Compound & Case & Theory & Remark & Result \\
\hline
bare TiN (100) substrate & surface Ti atom (bonded to 5 N, and to N of the adsorbate; 0.1 Å below the adsorbate-free surface's top heavy atom) beside intact adsorbed Zr(NMe2)4, coverage 0.86 per nm² & r2SCAN ΔSCF on r2SCAN+rVV10 geometries & its lab check passed, but had no case like this; its calibration, in a metal, may not carry over & Ti 2p3/2 binding energy (referenced to the Fermi level, calibrated to one measured line) 454.64 eV \\
clean C54 TiSi$_2$(001) surface & surface Ti atom (bonded to 8 Si, and to C of the adsorbate; level with the adsorbate-free surface's top heavy atom; one of 2 alike) beside intact adsorbed C2H4, coverage 0.64 per nm² & r2SCAN ΔSCF on r2SCAN+rVV10 geometries & its lab check passed, but had no case like this; the thin slab distorts; the surface is metastable, as it has a lower form; its calibration, in a metal, may not carry over & Ti 2p3/2 binding energy (referenced to the Fermi level, calibrated to one measured line) 453.75 eV \\
monoclinic HfO2(010) between TiN(001) electrodes with 3.7 more O per nm² & Ti atom (bonded to 2 O at 1.91 to 2.51 Å and 5 N at 2.11 to 2.40 Å; bonded to the added O; 0.3 Å outside the electrode's outer plane) at interstitial O (2.0 Å into the monoclinic HfO2(010) from the electrode's outer plane) in a stack & r2SCAN ΔSCF & atoms' shifts narrowly missed their lab check; one small model of the interface; includes a wider rearrangement of the stack & Ti 2p3/2 binding energy relative to the Fermi level, calibrated to one measured line 456.18 eV; Ti 2p binding energy shift with respect to the average peak position within the electrode without the defect 1.21 eV \\